DFT results

Crystal; Space group; Functional; Elastic stiffness c11 [GPa]; Elastic stiffness c12 [GPa]; Elastic stiffness c13 [GPa]; Elastic stiffness c33 [GPa]; Elastic stiffness c44 [GPa]
Zn2NBr; P3m1; vdW-DF-cx; 152.7; 72.85; 17.29; 75.95; -1.11